DFT results

Formula & Space group & Case & Method & Remark & Result \\
\hline
NH$_{2}$/NH-terminated amorphous Si$_{3}$N$_{4}$ (4.3 NH$_{2}$/nm², 4.3 NH/nm²) & - & reaction CoCp(CO)2 → Co(C5H5)(CO)* + CO (CoCp(CO)2 = dicarbonyl(cyclopentadienyl)cobalt), 1.16 nm² of surface per supercell & HSE06-D3(BJ)//r2SCAN+rVV10 & not checked against measurements; its edge-sharing tetrahedra may be unusually reactive; one patch of a glass that a learned potential made; the slab has a lower form & ΔE$_{rxn}$ (separated reactants → adsorbed products) 0.32 eV; reaction energy from the separated reactants to the separated products 0.54 eV; energy required to desorb the gaseous product 0.22 eV \\
MgAl$_{2}$O$_{4}$ spinel & Fd$\bar{3}$m, cubic & aluminum-site arsenic (As$_\text{Al}$) & DD-RSH-CAM & - & nearest-neighbour distance d$_{NN}$ of As (neighbour: O), charge +2 1.82 angstrom; displacement of As from the lattice site in charge state +2 0.00 angstrom; nearest-neighbour distance d$_{NN}$ of As (neighbour: O), charge 0 2.09 angstrom; displacement of As from the lattice site in charge state 0 0.00 angstrom; nearest-neighbour distance d$_{NN}$ of As (neighbour: O), charge -2 2.14 angstrom; displacement of As from the lattice site in charge state -2 0.00 angstrom \\
a-Al$_{2}$O$_{3}$ functionalized with OH at 7.2 groups/nm² & - & C atom (bonded to 3 H and C; one of 2 alike) of intact adsorbed iPrOH, adsorbed at a surface density of 0.90 × 10¹⁴ per cm² & r2SCAN+rVV10 & one small patch, and a learned potential made the glass; the surface is metastable, as it has a lower form & r(C-H) 1.09 angstrom; bond distance R(C–C) 1.51 angstrom; vertical position with respect to the top non-H surface atom prior to adsorption 0.9 angstrom \\
cubic Ge & Fd$\bar{3}$m, cubic & F interstitial at the 90° Shockley partial dislocation, Burgers vector 1/6⟨112⟩, line along ⟨110⟩, glide plane (111), core structure: glide set, with the double-period reconstruction, one defect per 16.1 Å of line & DFT (r2SCAN) & - & distance between F and its closest neighboring atom at the core, charge -1 2.02 angstrom; Löwdin Q(F), core site, charge state -1 -0.57 e; distance from the dislocation core center to the most stable site, q = -1 2.0 angstrom; Voronoi excess volume, before segregation, of its most favourable core site at charge -1 3.8 % \\
amorphous InGaZnO$_{4}$ with 6.9×10¹⁴ OH/cm² & - & reaction O-H* + O-AlCl2* → (O)2AlCl* + HCl (later ligand exchange; following O-H* + AlCl3 → O-AlCl2* + HCl; the grafted Al is bonded to one O and one OH of the surface), slab model with a 1.16 nm² lateral cell & HSE06-D3(BJ)//r2SCAN+rVV10 & r2SCAN+rVV10 missed its lab check on barriers; may be largely strain; one patch of a glass that a learned potential made; other bonds change too; the products lie above the transition state; the saddle covers only part of the step & energetic span δE, max(E$_{j}$ − E$_{i}$) with state j after state i, desorption included 1.81 eV \\
pair of neutral K and Cd atoms in vacuum & - & projectile: K, target: Cd at rest, energy: lab frame, scattering: classical, potential: repulsive part, state: lowest found & scalar-relativistic r2SCAN & not checked against measurements & elastic stopping cross section at 135 eV 223 eV Å²; elastic stopping cross section at 404 eV 396 eV Å²; elastic stopping cross section at 1348 eV 705 eV Å²; elastic stopping cross section at 4043 eV 1050 eV Å² \\
atomic P adsorbed on Al-terminated θ-CuAl2(001) & - & - & r2SCAN+rVV10//rev-vdW-DF2 & the same calculation in rev-vdW-DF2 missed its lab check & ΔE$_{form}$ (ref. PH$_{3}$(g) and H$_{2}$(g)) -1.51 eV \\
hexagonal Ta$_{2}$AlC & P6$_{3}$/mmc, hexagonal & ruthenium diffusion by exchange with a vacancy, Al-site substitutional–vacancy pair, vacancy also on the Al site & optB86b-vdW on r2SCAN geometries & the same calculation in r2SCAN missed its lab check & Q at fixed vacancy concentration 0.95 eV \\
L21 Cu$_{2}$HfAl & - & - & PBEsol + Boltzmann transport & the same calculation in r2SCAN missed its lab check & electron-phonon resistivity ρ$_{e}$-ph at T = 295 K 13.3 μΩ cm; electron-phonon resistivity ρ$_{e}$-ph at T = 373 K 17.0 μΩ cm; electron-phonon resistivity ρ$_{e}$-ph at T = 673 K 31.1 μΩ cm \\
the gas-phase ion-pair formation e⁻ + AlMe2(dmp) → AlMe(dmp)⁺ + CH3⁻ + e⁻ & - & dmp: 3-dimethylaminopropyl & B2GP-PLYP-D3(BJ)//ωB97X-D3(BJ) & not checked against measurements & 0 K thermochemical limit for the reaction 8.26 eV \\
TaI$_{3}$ on Al-terminated Al$_{3}$Ta(110) & - & - & detailed balance with unit sticking on rev-vdW-DF2 & this method missed its lab check on binding energies & log10 k$_{des}$(200 °C) in s⁻¹ -30.9; log10 k$_{des}$(300 °C) in s⁻¹ -22.3; log10 k$_{des}$(400 °C) in s⁻¹ -16.3 \\
gas-phase reaction [Li(OEt)]2 → 2 Li(OEt) & - & - & a collision-limit estimate on PBE0-D3(BJ) & not checked against measurements & log10(k∞,max/s⁻¹) at 200 °C -8.0; log10(k∞,max/s⁻¹) at 300 °C -3.3; log10(k∞,max/s⁻¹) at 400 °C 0.0 \\
SiCl$_{2}$I$_{2}$ on the Ni/Si-terminated (111) surface of NiSi & - & - & r2SCAN+rVV10//rev-vdW-DF2 & the same calculation in rev-vdW-DF2 missed its lab check on binding energies & Gibbs free energy change on adsorption (harmonic) at 200 °C and 10 Pa 0.61 eV; Gibbs free energy change on adsorption (harmonic) at 300 °C and 10 Pa 0.88 eV; Gibbs free energy change on adsorption (harmonic) at 400 °C and 10 Pa 1.14 eV \\
pre-abstraction complex for AlH(CH$_{3}$)$_{2}$ + H → Al(CH$_{3}$)$_{2}$ + H$_{2}$ (gas phase) & - & total electron spin 1/2 & r2SCAN-D4//ωB97X-D3(BJ) & not checked against measurements & ΔH_298 with respect to the isolated reactants -61.7 kJ/mol \\
amorphous Ga-Zn mixed oxide with a molar Ga-to-Zn ratio of 5:1 & - & O atom (bonded to 3 Ga; 2.13 Å from the defect) at an O vacancy (charge +2; the missing O was bonded to 4 Ga; nearest metals Ga at 1.9 Å, Ga at 2.1 Å, Ga at 2.2 Å, Ga at 2.4 Å and Ga at 3.6 Å) & LAK on r2SCAN geometries & such values missed their lab check; a learned potential made the glass & ¹⁷O quadrupolar coupling constant C_Q 7.04 MHz \\
dissociation of adsorbed RhF$_{5}$ into adsorbed RhF$_{4}$ and F on Rh(111) & - & - & RPBE//rev-vdW-DF2 & - & forward barrier E$_{a}$,fwd, referenced to the adsorbed reactant 0.44 eV \\
HfO$_{2}$ with the antipolar Pbca structure & - & epitaxially strained to the (001) plane of the polar phase at 0% biaxial strain, in its own lowest-energy orientation & HSE06 on r2SCAN+rVV10 geometries & not checked against measurements & computed energy gap 6.1 eV \\
the gas-phase reaction ScCl3(NH2Me) → ScCl3 + MeNH2 & - & - & PBE0-D3(BJ) & not checked against measurements & bond strength as the dissociation enthalpy at T = 298 K 165.5 kJ/mol; reaction entropy at a temperature of 298 K and a pressure of 1 bar 149 J/(mol K) \\
bare copper(111) versus amorphous SiO$_{2}$, OH coverage 4.1 nm⁻² & - & initial uptake of tris(dimethylamino)silane after the inhibitor (dimethylamino)trimethylsilane (100 Pa; a layer with a one-molecule gap in each cell wherever it stays), p$_{precursor}$ = 10 Pa & transition-state theory on rev-vdW-DF2//r2SCAN+rVV10 (no better than guessing on published processes) & this method missed its lab check on sticking probabilities; first steps on ideal surfaces, not a film's selectivity; one patch of a glass that a learned potential made; the slab has a lower form; this approach missed its lab check on selectivity; uptake on Cu(111) may be too high; uptake on SiO2 is rough & log10 of the Cu(111)/SiO$_{2}$ uptake rate ratio at 150 °C 11.8; log10 of the Cu(111)/SiO$_{2}$ uptake rate ratio at 250 °C 9.9 \\
Mo(NH)I$_{3}$ bound to the (001) face of β-Mo$_{2}$N terminated by both molybdenum and nitrogen & - & - & RPBE//rev-vdW-DF2 & the same calculation in rev-vdW-DF2 missed its lab check; the program warned about an electronic state; some starts fell apart, so it may be short-lived & ΔE$_{form}$ (ref. Mo(s), HI(g), NH$_{3}$(g), H$_{2}$(g)) -3.94 eV \\
HCl(a) → Cl(a) + H(a) on the Ir(111) surface predosed with oxygen to a coverage of 5.8 atoms/nm² & - & slab area 1.03 × 10⁻¹⁴ cm² per cell & harmonic transition-state theory on optB88-vdW//rev-vdW-DF2 & the same calculation in rev-vdW-DF2 missed its lab check on clean surfaces' barriers; any barrier to entering the layer is left out & log10 of the reactive uptake coefficient at 300 °C, excluding site blocking by the layer -0.1 \\
monoclinic ZrO2 & P21/c & F on O's site, charge 0, spin 1/2, on the O site with 3 Zr at a mean 2.09 Å, about C1 symmetry, nucleus: Zr with 7 O at 2.08 to 2.27 Å, 3.25 Å from the atom with the most spin & r2SCAN on HSE06 geometries & - & net spin within the atom's Voronoi cell 0.149 electrons \\
molybdenum cluster (n = 4) on a monolayer MoSe$_{2}$ support & - & minimum-energy surface-parallel geometry & r2SCAN+rVV10 & - & shortest Mo-Mo internuclear distance in the cluster 2.26 angstrom; min. distance to a surface selenium atom 2.56 angstrom; cluster charge by Bader (QTAIM) partitioning 0.88 e; cluster net spin magnetic moment from Hirshfeld analysis 0.0 Bohr magnetons; metal–support adhesion energy of the whole cluster, with the free cluster held in its adsorbed shape (positive if bound) 3.00 eV \\
monoclinic HfO2(001) between TiN(111) electrodes & - & mean line of the regular Ti atoms inside the electrode in a stack & PBEsol on r2SCAN geometries & one small model of the interface & RMS deviation of per-atom initial-state Ti 2p shifts from their mean 0.05 eV \\
the transition state of the gas-phase oxidative addition IrCl(CO)2 + HCl → IrHCl2(CO)2 & - & singlet path & ωB97X-D3(BJ) & - & imag. freq. (abs. value) 686 cm^-1; Hirshfeld charge of the first reactant fragment -0.04 e \\
Sn at the Σ3 (112) coherent twin (symmetric tilt about [1$\bar{1}$0]) in bcc Mo & - & sitting substitutionally on Mo positions, solute excess counted as 8.22 solute atoms per nm² & r2SCAN + Landauer transport & this method missed its lab check on pure metals' clean boundaries; the solute changed the boundary's structure; may not be converged & change in specific resistance relative to the clean grain boundary 0.544 fΩ m²; area-specific resistance 1.20 fΩ m²; mean electron reflectivity 59.1 %; areal Landauer conductance 0.4906 ×10¹⁵ S/m² \\
SiH$_{2}$I$_{2}$(a) → SiHI$_{2}$(a) + H(a) on the Si-terminated (112) face of the tetragonal polymorph of MoSi$_{2}$ & - & - & harmonic transition-state theory on optB88-vdW//rev-vdW-DF2 & the same calculation in rev-vdW-DF2 missed its lab check on barriers & lg(k$_{fwd}$/s⁻¹) at 200 °C 10.3; lg(k$_{fwd}$/s⁻¹) at 300 °C 10.7; lg(k$_{fwd}$/s⁻¹) at 400 °C 11.0; log10 of the reverse rate constant in s⁻¹ at 300 °C, per site at unit coverages 0.1; log10 of the fraction of gas-phase collisions with the surface that lead to reaction at 300 °C -0.5 \\
β-Ga$_{2}$O$_{3}$ & C2/m, monoclinic & gallium-site cobalt (Co$_\text{Ga}$), 1 × 10²⁰ charge-neutral defects per cm³ on octahedral gallium sites, mean over crystal directions & PBEsol (partly with r2SCAN force constants) + T-matrix and Boltzmann transport & the same calculation in r2SCAN missed its lab check & κ$_{L}$ (300 K, boundary MFP 20 nm) 5.54 W/m-K; κ$_{L}$ (300 K, boundary MFP 100 nm) 9.01 W/m-K; κ$_{L}$ (300 K, boundary MFP 1000 nm) 13.6 W/m-K \\
gaseous TaF5(SMe2) & - & name: (dimethyl sulfide)pentafluorotantalum & binary-encounter-Bethe (BEB) theory on Hartree-Fock orbitals with an ωB97M-V threshold & not checked against measurements; Hartree-Fock's electronic state may differ from DFT's & total electron-impact ionization cross section at 12 eV 0.181 Å²; total electron-impact ionization cross section at 15 eV 0.658 Å²; total electron-impact ionization cross section at 20 eV 2.63 Å²; total electron-impact ionization cross section at 30 eV 7.70 Å²; total electron-impact ionization cross section at 50 eV 12.9 Å²; total electron-impact ionization cross section at 70 eV 14.9 Å² \\
the gas-phase dissociation Cu(acac)(NCMe) → Cu(NCMe) + acac & - & NCMe: acetonitrile, acac: acetylacetonato & PBE0-D3(BJ)//ωB97X-D3(BJ) & not checked against measurements & energy required to break the bond at T = 0 K 4.08 eV \\
ZB GaAs & - & gallium-site phosphorus (P$_\text{Ga}$), N↑ − N↓ equivalent to 0 μB at q = +2 and 1 μB at q = +1 & HISS & from an extrapolated curve; such barriers missed their lab check, and real ones can be far lower & classical e⁻ capture barrier (CCD curve crossing, q$_{initial}$ = +2) 0.55 eV \\
gas-phase dissociation InEtCl2 → InCl2 + C2H5 & - & - & B2GP-PLYP-D3(BJ)//ωB97X-D3(BJ) & not checked against measurements & energy required to break the bond at T = 0 K 2.45 eV \\